Computed values

Compound; Symmetry; System; Method; Calculated band gap [eV]
Li2TaSbO6; R3; at 6 GPa; HSE06@PBE; 4.96
Mg2CdZn2O5; R3m; +1.5% uniaxial strain along [0001]; DFT-HSE06; 2.04